## B_Si defect at film site 3 of Si/a-Ti0.33Si0.67 interface sample 3 (coordination environment: 2 Ti, 4 Si)
r2SCAN (our DFT code, on VASP's structure) results
ΔE_seg (bulk reference): -0.37 eV
change in electron barrier height (ΔΦ_B,n): 0.03 eV

## As substituting for Si in plane 3 (site 4, 4 Si neighbors) at the a-Ti0.50Si0.50/Si interface, sample 15
HSE06 + spin-orbit coupling results
ΔE_seg (bulk reference): -0.64 eV
change in electron barrier height (ΔΦ_B,n): -0.544 eV